At the r2SCAN meta-GGA level, the (100) surface of Ga6Ge2BiAs3 in Cm shows an adsorption energy of whole H2O in r2SCAN of -0.59 eV. At the HSEsol level, In$_3$AsSe$_3$ in Cm, monoclinic shows a formation energy of -0.54 eV per atom. According to r2SCAN meta-GGA, Zr$_5$In$_7$Ga$_5$Sn$_3$ in F222, orthorhombic has a net magnetic moment of 0.00 μB per atom. According to r2SCAN meta-GGA, NbMnCo$_2$Sb$_2$ in I$\bar{4}$2d, tetragonal has a net magnetic moment of 0.67 μB per atom. At the r2SCAN+rVV10 level, Mg$_2$RuBr$_6$ in R$\bar{3}$, rhombohedral shows a density of 4.60 g/cm³, an energy above competing phases of 42 meV/atom and a cohesive energy of 3.34 eV/atom. According to r2SCAN meta-GGA, Zr$_4$Pt$_{13}$Au$_3$ in C2/m, monoclinic has a density of 17.67 g/cm³, an energy above competing phases of 17 meV/atom, a cohesive energy of 6.20 eV/atom and a states at Fermi level of 0.18 per eV per atom. According to r2SCAN meta-GGA, Sc$_2$Mg$_7$ in R3m, rhombohedral has a volume of 23.2 Å³ per atom. At the r2SCAN meta-GGA level, Ir19Al16Si26 in C2 shows a bulk modulus of 186 GPa. At the r2SCAN meta-GGA level, MgRhSn$_2$ in P2$_1$/c, monoclinic shows a formation energy of -0.29 eV per atom. According to HSE06 hybrid DFT, Ba$_2$Ge$_3$SiO$_{10}$ in Pc, monoclinic has a formation energy of -2.35 eV per atom. According to r2SCAN meta-GGA, Na$_5$Nb$_8$O$_{16}$ in P$\bar{3}$m1, trigonal has a formation energy of -2.50 eV per atom. According to r2SCAN meta-GGA, face-centered cubic Ni has a density of 9.27 g/cm³. As measured, it has a density of 8.9 g/cm³ (fcc, 298 K).